[DFT-PBEsol] CsRbAgAsCl6 in F-43m, on the lattice of CsRbAgSbCl6: directionally averaged hole effective mass (harmonic mean) = 0.428 m_e
[DFT (LDA)] Al4Ga3As7 in R3m, +1.5% shear strain between [1-100] and [0001]: directionally averaged hole effective mass (harmonic mean) = 0.124 m_e